rigid-ion Morse (force field) run on GeTiO4 [Cmmm], on the lattice of GeSiO4 finished: polycrystalline shear modulus in the Voigt-Reuss-Hill approximation = 191.7 GPa, Hill Young's modulus E_H = 498.6 GPa, ν (Hill average) = 0.300, isotropic aggregate V_P = 10.80 km s⁻¹, transverse elastic wave velocity in the polycrystal = 5.770 km s⁻¹, Debye temperature Θ_D from the average sound velocity = 927.1 K
SevenNet-l3i5 (machine-learned potential) run on Co1 O6 Ru1 Sc2 [C2/m, monoclinic] finished: polycrystalline shear modulus in the Voigt-Reuss-Hill approximation = 31.64 GPa, Hill Young's modulus E_H = 84.70 GPa, ν (Hill average) = 0.339, isotropic aggregate V_P = 5.114 km s⁻¹, transverse elastic wave velocity in the polycrystal = 2.526 km s⁻¹, Debye temperature Θ_D from the average sound velocity = 373.1 K